Simulation summary

Ba2O6SeSr (space group Fm-3m, #225), Br_O center, sublattice concentration 1/24 by r2SCAN -> total spin moment ms of the cell 1 Bohr magnetons, largest atomic spin magnetic moment 0.155 Bohr magnetons
Ti2NbB4 (space group Immm), (100) surface, 7.6 Å film by r2SCAN -> WF 3.96 eV
La2Au2Ga (space group P4/mbm), (100) surface, 11.8 Å film by PBEsol -> mean density of states in a window of roughly ±0.2 eV centred on EF 0.867 states/eV per atom
GaO4V (space group Cmcm, #63), Nb_V center, sublattice concentration 1/6 by HSE06 -> computed widest band gap in the vicinity of the Fermi level 4.926 eV, computed energy gap between occupied and unoccupied states 4.926 eV
CuHfIrSc (space group F-43m, #216), (110)-oriented surface, 4.5 Å slab by HSE06 -> computed band-gap energy 0.00 eV
IrNiSi (space group P4/nmm, #129), neutral V_Ir center, 24-atom simulation cell by BLYP -> mean density of states in a window of roughly ±0.4 eV centred on EF 0.685 states/eV per atom
Al6CuNi3Ru2 (space group P4mm, #99) by r2SCAN -> a 2.951 angstrom, lattice parameter c 17.19 angstrom
Te3W (space group P21/m, #11) by r2SCAN+rVV10 -> mean density of states in a window of roughly ±0.4 eV centred on EF 0.388 states/eV per atom